r2SCAN run on La-Ru-Al compound La₂Ru₃Al (P6₃/mmc) finished: absolute value of the nuclear quadrupole coupling constant of ruthenium = 74.0 MHz, position of the highest-frequency peak in the ruthenium NQR spectrum = 20.9 MHz, Vzz at the Al nucleus = -2.20 ×10²¹ V/m², EFG asymmetry (Al) = 0.00, absolute value of the nuclear quadrupole coupling constant of aluminum = 7.81 MHz, position of the highest-frequency peak in the aluminum NQR spectrum = 2.34 MHz
r2SCAN+U run on thallium zinc manganese fluoride Tl₃Zn₂MnF₉ (P3̄m1) finished: absolute value of the nuclear quadrupole coupling constant of manganese = 1.85 MHz, position of the highest-frequency peak in the manganese NQR spectrum = 0.554 MHz